Simulation summary

r2SCAN gives a Nb_Si center in chalcopyrite MgSiP2 in I-42d (1 in every 10 substituted) a total spin magnetic moment of the cell of 0.998 μ_B and a maximum local spin moment of 0.650 μ_B.
r2SCAN gives N substituting for O (next to 2 Ni) in Y2Ni2O7 in Fd-3m (1 in 28) a total spin magnetic moment of the cell of 1 μ_B and a maximum local spin moment of 0.759 μ_B.
PBEsol+SOC predicts that Sr substituting for Ba in BaPdNiO4 in Imma (1 in 4) has a total spin magnetic moment of the cell of 7.979 μ_B, a maximum local spin moment of 1.442 μ_B and a highest atom-resolved orbital moment mL in absolute value of 0.118 μ_B.
WC predicts that an As_Te center (next to 1 Cd, 2 Mg and 1 Zn) in MgCdZn2Te4 in Pm (doped with 6.25% arsenic) (remark: doubtful) has a total spin magnetic moment of the cell of 0.484 μ_B and a maximum local spin moment of 0.139 μ_B.
r2SCAN gives an Ir_Mg center in karrooite (MgTi2O5) in Cmcm (1 in every 6 substituted) (remark: doubtful) a total spin magnetic moment of the cell of 1 μ_B.
PBEsol predicts that a neutral Cl_i center in CsCdVCl6 in P312 (simulation box of 27 atoms) has a total spin magnetic moment of the cell of 5 μ_B and a maximum local spin moment of 1.564 μ_B.
r2SCAN gives a Pb_Al center in chalcopyrite AgAlS2 (1 in every 8 substituted) a total spin magnetic moment of the cell of 0.998 μ_B and a maximum local spin moment of 0.129 μ_B.
PBEsol predicts that a neutral V_O center (next to 1 Nb and 1 Ta) in K4Ta3NbO12 in Im-3m (simulation box of 40 atoms) (remark: doubtful: the moment doesn't fit the electron count, so bands are partly filled on this k-mesh) has a total spin magnetic moment of the cell of 0.869 μ_B and a maximum local spin moment of 0.089 μ_B.
PBEsol gives a Zn_Al center (next to 6 Al, 4 Co and 4 Cu) in CoNi2Cu2Al5 in P4mm (1 in every 20 substituted) (remark: doubtful) a total spin magnetic moment of the cell of 1.517 μ_B.
LDA predicts that a Mg_Al center (next to 4 P) in InAl3P3Sb in R3m (1 in every 12 substituted) (remark: doubtful: the moment doesn't fit the electron count, so bands are partly filled on this k-mesh) has a total spin magnetic moment of the cell of 0.542 μ_B and a maximum local spin moment of 0.106 μ_B.
r2SCAN predicts that a neutral V_Fr center in FrRb3Se2 in P-4m2 (simulation box of 24 atoms) has a total spin magnetic moment of the cell of 1 μ_B and a maximum local spin moment of 0.123 μ_B.
r2SCAN+D4 predicts that a Cd_Al center (site 6 of 8) in Al8AsSb7 in P3m1 (1 in every 32 substituted) (remark: doubtful: the moment doesn't fit the electron count, so bands are partly filled on this k-mesh) has a total spin magnetic moment of the cell of 0.556 μ_B and a maximum local spin moment of 0.068 μ_B.
SOGGA gives a N_O center (4-fold site) in Rb2Li2ThO4 in C2/m (1 in every 16 substituted) a total spin magnetic moment of the cell of 1.002 μ_B and a maximum local spin moment of 0.497 μ_B.
mBEEF gives a neutral Li_Te center (next to 2 Bi, 3 Li and 1 Y) in Li2YBiTe4 in P2/m (simulation box of 32 atoms) a total spin magnetic moment of the cell of 1.002 μ_B and a maximum local spin moment of 0.176 μ_B.
r2SCAN+D3(BJ) gives a neutral C vacancy in Y4CSn2 in I4/mmm (35-atom cell) (remark: doubtful: the moment doesn't fit the electron count, so bands are partly filled on this k-mesh) a total spin magnetic moment of the cell of 1.07 μ_B and a maximum local spin moment of 0.070 μ_B.
r2SCAN gives Mg substituting for Ga in GaNbO4 in I-4 (1 in 4) a total spin magnetic moment of the cell of 1.001 μ_B and a maximum local spin moment of 0.121 μ_B.